DFT results

r²SCAN gives SnAlAu5 in #15 a ΔHf of -0.10 eV per atom.
r2SCAN+U+rVV10 gives CrIn2Tl2Cl6 in #12 a ΔHf of -1.08 eV per atom.
r2SCAN+rVV10 predicts that NpInTl2S4 in #10 has a ΔHf of -1.05 eV per atom.
r²SCAN predicts that Au3La2Si3 in #59 has a ΔHf of -0.80 eV per atom.
r²SCAN gives Rh2CsAs2 in #139 a ΔHf of -0.73 eV per atom.
r²SCAN predicts that RhTi3N in #221 has a ΔHf of -1.13 eV per atom.
r²SCAN gives Ca2LiIO6 in #148 a ΔHf of -2.00 eV per atom.
r2SCAN+rVV10 gives Sn2PaCs3S6 in #12 a ΔHf of -1.33 eV per atom.
r2SCAN+rVV10 gives Rb2GeAs2 in #72 a ΔHf of -0.52 eV per atom.
r²SCAN predicts that Al4Co5Ti in #123 has a ΔHf of -0.51 eV per atom.
r²SCAN predicts that Mg3Ag7Ga2 in I4/mmm has a ΔHf of -0.11 eV per atom.
r²SCAN predicts that Ir3La2Ge in #166 has a ΔHf of -0.80 eV per atom.